Computed values

AlGa3N4, sheet by PET-OMat-S (machine-learned potential) (remark: doubtful: the cell and its end members may not have kept one structure) -> E_mix (reference: AlN and GaN sheets of the same type) 4.422 meV atom⁻¹